Computed values

r2SCAN+rVV10 with HSE06 band edges predicts that copper(111) in contact with A-type sesquioxide-structured lanthanum oxide (0001) has an n-type SBH of 2.48 eV.
r2SCAN with HSE06 band edges predicts that the zirconia–zirconium monosilicide interface (remark: a learned potential made the glass; doubtful) has a p-type SBH of 4.17 eV.
r2SCAN+rVV10 predicts that bilayer IrBr3 has a work of separation of 0.228 J/m2, a shear stiffness of 11.8 GPa/nm and a vdW gap between facing atomic planes of 3.22 Å.
r2SCAN+rVV10 with HSE06 band edges gives I-42d CdSiAs2(110) on F-43m GaAs(110) a VBO (CdSiAs2 relative to GaAs) of -0.206 eV and a CBO (CdSiAs2 relative to GaAs) of -0.0584 eV.
r2SCAN+rVV10 gives beryllium diphosphide (11-1) on hafnium disulfide (0001) a work of separation of 0.301 J/m2, a shortest interfacial contact distance of 2.24 Å and an interface dipole Δ of -0.435 eV.
HSE06 + SOC predicts that the Si0.53125Ge0.375Sn0.09375–Si0.46875Ge0.40625Sn0.125 heterointerface, strained to Ge (110) has a CBO (Si0.46875Ge0.40625Sn0.125 relative to Si0.53125Ge0.375Sn0.09375) of 0.0305 eV, a VBO (Si0.53125Ge0.375Sn0.09375 relative to Si0.46875Ge0.40625Sn0.125) of -0.0770 eV, a calculated energy gap of Si0.53125Ge0.375Sn0.09375 of 0.835 eV and a calculated energy gap of Si0.46875Ge0.40625Sn0.125 of 0.789 eV.
r2SCAN+rVV10 gives titanium nitride bromide/PbFI bilayer an interface binding energy of 9.91 meV/Å^2, an interfacial distance of 3.63 Å and an interface dipole Δ of 0.0590 eV.
r2SCAN+rVV10 predicts that boron phosphide (110) on tetragonal hafnium oxide (100) has a work of separation of 1.24 J/m2, a shortest interfacial contact distance of 1.42 Å and an interface dipole Δ of 2.51 eV.
r2SCAN+rVV10 with HSE06 band edges predicts that the ruthenium(10-11)/hafnium silicate (110) interface (remark: this method failed a lab check: a barrier's change between two metals on one substrate) has an n-type SBH of 2.74 eV and a p-type SBH of 4.55 eV.
r2SCAN+rVV10 with HSE06 band edges gives zinc silicon nitride (010) on top of Ba4Sb2O(001) a VBO (ZnSiN2 relative to Ba4Sb2O) of -2.65 eV and a CBO (ZnSiN2 relative to Ba4Sb2O) of 1.27 eV.
r2SCAN+rVV10 predicts that P63/mmc Mg(10-10) on P21/c TaON(100) has a shortest interfacial contact distance of 1.97 Å and an interface dipole Δ of -1.38 eV.
r²SCAN gives CKNO in Ima2, No. 46 a bulk modulus K of 25 GPa.